Calculated properties

Fe$_{7}$Pt$_{3}$Ni$_{2}$ in #10, neutral V$_{Ni}$ defect, cell size N$_{atoms}$ = 24 by N12 → mean density of states in a window of roughly ±0.4 eV centred on E$_{F}$ 1.084 states/eV per atom, spin polarization ratio near the Fermi energy -39.80 %, cell spin magnetic moment 40.84 μ_B, maximum local spin moment 2.652 μ_B